Calculated properties

- amorphous InGaZnO4 (cooled at 3 K/ps), In atom (with a share of the trapped electrons; neighbours O at 2.10, 2.19, 2.22 and 2.27 Å; nearest metal Ga at 2.71 Å; 1.64 Å from the defect) at an O vacancy holding one H (charge -1; as H on metal; the missing O was bonded to 1 In and 2 Ga; nearest metals Ga at 1.6 Å, In at 1.6 Å, Ga at 2.2 Å, In at 3.1 Å and Ga at 3.6 Å): r2SCAN (remark: not checked against measurements; a learned potential made the glass; metals trap two of the electrons, and in HSE06 such forms are almost never as stable as charge +1; without the cell's charged background, about 0.2 eV higher per unit of positive charge; with the core hole its sign may differ) initial-state In 1s binding-energy shift (relative to its element's mean in the defect-free film) -0.10 eV, initial-state In 1s binding-energy shift (relative to the same atom without the defect) 0.25 eV